Calculated properties

Within GW (G0W0 from HSE06), stannite CdCu2SiTe4 in I-42m, No. 121 (+3% biaxial strain in the (110) plane, other dimensions held) is found to have a theoretical minimum direct energy gap of 0.985 eV. Within DFT-r2SCAN, Be4SeO3 in P-43m (remark: doubtful) is found to have a hole effective mass mh* harmonically averaged over directions of 0.752 mₑ.